r2SCAN+SOC gives La3In2Si in P-3m1 a density of states N(E) averaged over approximately EF ± 0.2 eV of 0.472 states/eV per atom. optB88-vdW gives monoclinic RuGe2 in C2/m (at 10 GPa) a density of states N(E) averaged over approximately EF ± 0.2 eV of 0.205 states/eV per atom. PBEsol+SOC gives tetragonal TaIr in P4/mmm a density of states N(E) averaged over approximately EF ± 0.2 eV of 0.760 states/eV per atom and a mean carrier speed at the Fermi energy of 6.100 10⁵ m/s. OFR2 gives rock-salt ZrN in Fm-3m (ε_biax = -0.8% in the (110) plane) a density of states N(E) averaged over approximately EF ± 0.2 eV of 0.328 states/eV per atom, a mean carrier speed at the Fermi energy of 10.20 10⁵ m/s, a strain-induced change in total energy of 2.343 meV/atom and a half-trace of the in-plane stress tensor (compression negative) of -3.961 GPa. DFT (r2SCAN) predicts that tetragonal NbTiZnIn in P4mm (at the lattice parameters of HfTiZnIn) has a density of states N(E) averaged over approximately EF ± 0.2 eV of 0.657 states/eV per atom, a mean carrier speed at the Fermi energy of 3.088 10⁵ m/s, a direction-averaged Drude plasma frequency of 3.538 eV, a basal-plane Drude plasma energy ħω_p of 4.175 eV, a ρ0λ averaged over transport directions of 16.88 10⁻¹⁶ Ω m² and a basal-plane ρλ of 12.37 10⁻¹⁶ Ω m². vdW-DF2 gives tetragonal CdFe2SiP in I4mm a density of states N(E) averaged over approximately EF ± 0.2 eV of 0.917 states/eV per atom. optB86b-vdW predicts that orthorhombic TiNbGaAl in Pmmm (ε_biax = +2% in the (100) plane) has a density of states N(E) averaged over approximately EF ± 0.2 eV of 0.522 states/eV per atom, a mean carrier speed at the Fermi energy of 5.111 10⁵ m/s, a strain-induced change in total energy of 4.031 meV/atom and a half-trace of the in-plane stress tensor (compression negative) of 2.277 GPa. DFT (LDA) predicts that rhombohedral Hf2InO in R3m has a density of states N(E) averaged over approximately EF ± 0.2 eV of 0.604 states/eV per atom and a mean carrier speed at the Fermi energy of 2.756 10⁵ m/s. optB86b-vdW gives monoclinic Ti2NbMo5 in C2/m a density of states N(E) averaged over approximately EF ± 0.2 eV of 0.984 states/eV per atom. DFT (r2SCAN) gives tetragonal WMo8 in I4/mmm (ε_biax = +3.6% in the (100) plane) a density of states N(E) averaged over approximately EF ± 0.2 eV of 0.586 states/eV per atom, a strain-induced change in total energy of 66.22 meV/atom and a half-trace of the in-plane stress tensor (compression negative) of 17.65 GPa. DFT (r2SCAN) gives W2Ta in Cmcm (on the lattice of W2Mo) a density of states N(E) averaged over approximately EF ± 0.2 eV of 0.379 states/eV per atom. DFT-PBEsol gives orthorhombic HfIrPtNi in Pmmm (at the lattice parameters of TiIrPtNi) a density of states N(E) averaged over approximately EF ± 0.2 eV of 0.731 states/eV per atom, a mean carrier speed at the Fermi energy of 3.131 10⁵ m/s and a maximum atom-resolved spin moment of 0.000 Bohr magnetons. HSE12s+SOC predicts that trigonal HfZrNbTe6 in P3m1 has a density of states N(E) averaged over approximately EF ± 0.2 eV of 0.362 states/eV per atom. hybrid DFT (HSE06) predicts that trigonal BaSrCd2Zn2 in P-3m1 (remark: doubtful) has a density of states N(E) averaged over approximately EF ± 0.2 eV of 0.760 states/eV per atom. DFT-PBEsol predicts that tetragonal Mg4AuGa in I422 has a density of states N(E) averaged over approximately EF ± 0.2 eV of 0.364 states/eV per atom. mBEEF predicts that AlB2-type CaSi2 in P6/mmm has a density of states N(E) averaged over approximately EF ± 0.2 eV of 0.453 states/eV per atom and a mean carrier speed at the Fermi energy of 7.323 10⁵ m/s. HSE03 predicts that rhombohedral FrPtF6 in R-3m (remark: doubtful: the cell isn't fully relaxed) has a density of states N(E) averaged over approximately EF ± 0.2 eV of 0.693 states/eV per atom. HISS predicts that hexagonal YNi2Zn3 in P6/mmm has a density of states N(E) averaged over approximately EF ± 0.2 eV of 0.464 states/eV per atom. DFT-PBEsol predicts that hexagonal Ta2V3C2N3 in P-6m2 has a density of states N(E) averaged over approximately EF ± 0.2 eV of 0.510 states/eV per atom, a polycrystalline shear modulus in the Voigt-Reuss-Hill approximation of 198.7 GPa, an isotropic Young's modulus in the Voigt–Reuss–Hill (VRH) scheme of 495.7 GPa, an elastic constant C11 of 570.6 GPa, an elastic constant C12 of 215.3 GPa and an elastic constant C13 of 135.8 GPa. LDA (VWN) predicts that CoSi in Pnma has a density of states N(E) averaged over approximately EF ± 0.2 eV of 0.580 states/eV per atom. DFT (r2SCAN) predicts that BaTiMnSb2O in Pmmm has a density of states N(E) averaged over approximately EF ± 0.2 eV of 0.484 states/eV per atom, a spin polarisation in the vicinity of the Fermi level of -9.67 % and a maximum atom-resolved spin moment of 3.776 Bohr magnetons. DFT (r2SCAN) gives tetragonal CaTiPt2Al in I-4m2 a density of states N(E) averaged over approximately EF ± 0.2 eV of 0.820 states/eV per atom. vdW-DF gives orthorhombic CaLuGaSi in Amm2 (at the lattice parameters of CaLaGaSi) a density of states N(E) averaged over approximately EF ± 0.2 eV of 0.706 states/eV per atom. MS2 predicts that tetragonal ZrAg2 in I4/mmm (at the lattice parameters of YAg2) has a density of states N(E) averaged over approximately EF ± 0.2 eV of 0.608 states/eV per atom and a mean carrier speed at the Fermi energy of 2.172 10⁵ m/s. BLYP predicts that tetragonal Ti3RhCo2 in P4/mmm has a density of states N(E) averaged over approximately EF ± 0.2 eV of 1.214 states/eV per atom, a spin polarisation in the vicinity of the Fermi level of 1.34 % and a maximum atom-resolved spin moment of 0.544 Bohr magnetons. DFT-PBEsol gives Co5Al4Pb in P4/mmm a density of states N(E) averaged over approximately EF ± 0.2 eV of 0.567 states/eV per atom. hybrid DFT (HSE06) predicts that A15 Nb3Ge in Pm-3n (+1.5% uniaxial strain along [110]) has a density of states N(E) averaged over approximately EF ± 0.2 eV of 0.824 states/eV per atom, a strain-induced change in total energy of -3.291 meV/atom and a uniaxial normal stress (compression negative) of 2.515 GPa. HISS gives rhombohedral Y2IrNi3 in R-3m a density of states N(E) averaged over approximately EF ± 0.2 eV of 0.561 states/eV per atom. DFT (r2SCAN) predicts that rhombohedral Al5N2P2As in R3m (ε_[1-100] = -2%, uniaxial) has a density of states N(E) averaged over approximately EF ± 0.2 eV of 0.031 states/eV per atom, a strain-induced change in total energy of 2.747 meV/atom and a uniaxial normal stress (compression negative) of -2.742 GPa. WC gives ZnZr3 in Pmmn (on the lattice of MgZr3) a density of states N(E) averaged over approximately EF ± 0.2 eV of 1.049 states/eV per atom. BEEF-vdW gives monoclinic Ga3AlN3Sb in Cm (ε_biax = +2.4% in the (001) plane) a density of states N(E) averaged over approximately EF ± 0.2 eV of 0.045 states/eV per atom, a strain-induced change in total energy of 7.799 meV/atom and a half-trace of the in-plane stress tensor (compression negative) of 3.403 GPa. DFT (LDA) predicts that trigonal In4NPAs2 in P3m1 (ε_biax = +3% in the (10-10) plane) has a density of states N(E) averaged over approximately EF ± 0.2 eV of 0.119 states/eV per atom.